First-principles data

Crystal & Case & Functional & Remark & O 1s binding energy shift in the initial-state approximation, relative to the O mean in the pristine film [eV] & Initial-state contribution to the O 1s binding energy shift, referenced to the same atom with no defect present [eV] \\
\hline
amorphous InGaZnO4 & O atom (bonded to 2 In and 1 Ga; 3.65 Å from the defect) at interstitial H (charge +1; as a hydroxyl; nearest metals Zn at 2.2 Å, Ga at 2.3 Å, In at 2.4 Å, In at 2.6 Å and Zn at 2.7 Å) & DFT (r2SCAN) & not checked against measurements; a learned potential made the glass; without the cell's charged background, about 0.2 eV higher per unit of positive charge; with the core hole its sign may differ & -0.34 & 0.24 \\